Relaxed structures from a DFT study of the etch step *Hf + *OH + HF(g) → *Hf-F + H2O(g) (HF turning OH into H2O; once the site has reacted with 1 HF) on bare monoclinic HfO2(-111)

They can include metastable forms and reference structures, such as a clean host or a free molecule. Learned potentials proposed many of the starting structures, and made any amorphous part.

A slab (F2Hf36O71), relaxed in r2SCAN+rVV10 with the first 36 atoms held:
109
Lattice="11.8704 0 0 -4.9449 11.0328 0 0 0 25" pbc="T T F"
O 7.925 3.174 6
O 2.319 6.852 6
O -3.286 10.529 6
O 10.59 0.415 6.448
O 4.985 4.093 6.448
O -0.62 7.771 6.448
O 4.385 0.5 6.553
O -1.22 4.177 6.553
O 5.045 7.855 6.553
O 8.164 0.628 6.949
Hf 9.442 2.306 6.904
O 2.559 4.306 6.949
Hf 3.837 5.984 6.904
O -3.046 7.983 6.949
Hf -1.768 9.662 6.904
O 1.771 1.988 7.136
O 8.036 5.665 7.136
O 2.431 9.343 7.136
Hf 3.791 2.556 7.16
Hf -1.815 6.234 7.16
Hf 4.451 9.911 7.16
Hf 6.25 0.095 7.445
Hf 0.579 0.316 7.425
Hf 0.645 3.773 7.445
Hf 6.844 3.994 7.425
Hf 6.91 7.45 7.445
Hf 1.239 7.671 7.425
O 5.826 2.099 7.943
O 0.221 5.776 7.943
O 6.486 9.454 7.943
O -0.571 2.208 8.154
O 5.695 5.886 8.154
O 0.089 9.564 8.154
O 8.513 3.061 8.492
O 2.908 6.738 8.492
O -2.697 10.416 8.492
O 3.738 2.909 9.119
O -1.864 6.581 9.131
O 4.394 10.263 9.137
O 6.645 0.178 9.5
O 1.032 3.857 9.497
O 7.301 7.544 9.496
O 0.232 0.272 9.731
O 6.48 3.944 9.732
O 0.896 7.631 9.734
Hf 5.503 2.02 10.04
Hf -0.12 5.703 10.028
Hf 6.137 9.389 10.028
O 4.213 0.423 10.151
O -1.39 4.111 10.194
O 4.87 7.79 10.167
Hf -0.305 2.255 10.284
Hf 5.991 5.926 10.286
Hf 0.379 9.605 10.275
Hf 8.514 3.534 10.495
Hf 2.939 7.234 10.502
Hf -2.66 10.877 10.469
O 9.65 1.675 10.568
O 4.056 5.352 10.62
O -1.56 9.027 10.592
Hf 2.775 3.773 10.714
Hf -2.846 7.427 10.748
Hf 8.365 0.108 10.778
O 1.756 1.83 11.049
O 8.036 5.519 11.033
O 2.429 9.209 11.068
O 7.229 1.926 11.281
O 1.62 5.611 11.268
O -3.983 9.282 11.28
O 4.426 2.791 11.612
O -1.077 6.566 11.64
O 5.185 10.247 11.649
O -0.231 2.738 12.32
O 6.065 6.538 12.259
O 0.426 10.146 12.278
O 8.913 3.568 12.575
O 3.234 7.262 12.617
O -2.362 10.957 12.591
O 2.419 3.687 12.815
O -3.165 7.364 12.84
O 8.047 0.057 12.882
Hf 1.511 1.725 13.195
O 6.385 3.87 13.15
Hf 2.002 5.688 13.319
Hf 2.104 9.168 13.342
Hf -3.575 9.364 13.327
Hf 7.665 5.451 13.366
Hf 7.63 2.085 13.453
O 0.284 0.148 13.648
Hf 4.472 3.273 13.556
Hf -1.114 6.918 13.599
O 0.897 7.484 13.619
Hf 5.169 10.595 13.613
Hf -1.315 3.493 13.838
O 5.711 1.568 13.925
O 0.114 5.119 13.875
Hf 5.09 7.181 13.851
O 6.411 8.848 13.901
Hf -0.488 10.868 13.879
O 9.704 1.552 14.117
O 3.875 5.286 14.188
O -1.703 8.992 14.198
O 3.252 1.694 14.293
O -2.295 5.392 14.265
O 3.954 9.049 14.312
F 0.4 2.609 14.79
O 6.553 6.219 14.77
O 1.014 9.986 14.771
F 8.079 3.292 15.025

A slab (F2Hf36O71), relaxed in r2SCAN+rVV10 with the first 36 atoms held:
109
Lattice="11.8704 0 0 -4.9449 11.0328 0 0 0 25" pbc="T T F"
O 7.925 3.174 6
O 2.319 6.852 6
O -3.286 10.529 6
O 10.59 0.415 6.448
O 4.985 4.093 6.448
O -0.62 7.771 6.448
O 4.385 0.5 6.553
O -1.22 4.177 6.553
O 5.045 7.855 6.553
O 8.164 0.628 6.949
Hf 9.442 2.306 6.904
O 2.559 4.306 6.949
Hf 3.837 5.984 6.904
O -3.046 7.983 6.949
Hf -1.768 9.662 6.904
O 1.771 1.988 7.136
O 8.036 5.665 7.136
O 2.431 9.343 7.136
Hf 3.791 2.556 7.16
Hf -1.815 6.234 7.16
Hf 4.451 9.911 7.16
Hf 6.25 0.095 7.445
Hf 0.579 0.316 7.425
Hf 0.645 3.773 7.445
Hf 6.844 3.994 7.425
Hf 6.91 7.45 7.445
Hf 1.239 7.671 7.425
O 5.826 2.099 7.943
O 0.221 5.776 7.943
O 6.486 9.454 7.943
O -0.571 2.208 8.154
O 5.695 5.886 8.154
O 0.089 9.564 8.154
O 8.513 3.061 8.492
O 2.908 6.738 8.492
O -2.697 10.416 8.492
O 3.738 2.889 9.13
O -1.875 6.548 9.131
O 4.395 10.244 9.128
O 6.637 0.183 9.499
O 1.028 3.855 9.507
O 7.297 7.535 9.496
O 0.23 0.273 9.738
O 6.492 3.938 9.733
O 0.883 7.614 9.727
Hf 5.488 2.024 10.033
Hf -0.117 5.701 10.033
Hf 6.145 9.384 10.03
O 4.22 0.427 10.199
O 4.875 7.788 10.199
Hf -0.3 2.249 10.335
O -1.384 4.103 10.252
Hf 5.983 5.918 10.271
Hf 0.377 9.591 10.272
Hf 8.538 3.53 10.508
Hf 2.934 7.217 10.5
Hf -2.668 10.874 10.47
O 9.629 1.672 10.565
O 4.041 5.349 10.567
O -1.572 9.024 10.552
Hf 8.369 0.074 10.74
Hf 2.776 3.771 10.732
Hf -2.841 7.433 10.738
O 1.789 1.827 11.041
O 8.027 5.507 11.047
O 2.419 9.184 11.03
O 7.225 1.928 11.286
O 1.616 5.597 11.278
O -3.99 9.286 11.269
O 4.516 2.885 11.64
O -1.078 6.588 11.632
O 5.182 10.256 11.635
O 5.992 6.397 12.274
O 0.382 10.041 12.285
O -0.261 2.596 12.364
O 3.209 7.236 12.62
O -2.394 10.928 12.596
O 8.84 3.568 12.674
O 2.42 3.663 12.816
O -3.191 7.38 12.803
O 3.049 11.003 12.807
Hf 1.476 1.702 13.198
Hf 7.614 1.977 13.337
Hf 7.649 5.468 13.337
Hf 1.988 5.66 13.335
Hf 2.074 9.121 13.345
Hf -3.611 9.356 13.33
Hf 4.467 3.219 13.612
O 6.479 3.78 13.611
Hf -1.14 6.924 13.598
Hf 5.123 10.577 13.607
O 0.248 0.12 13.709
O 0.883 7.446 13.653
O 5.698 1.463 13.842
O 0.08 5.111 13.844
O 6.358 8.816 13.806
Hf 5.063 7.152 13.868
Hf -0.515 10.814 13.88
Hf -1.31 3.54 14.018
O 9.49 1.503 14.132
O 3.857 5.261 14.213
O -2.359 5.444 14.246
O -1.741 8.964 14.212
O 3.267 1.667 14.295
O 3.929 9.034 14.318
F 0.528 2.621 14.772
O 6.572 6.277 14.767
O 0.994 9.945 14.773
F 10.156 3.432 15.887
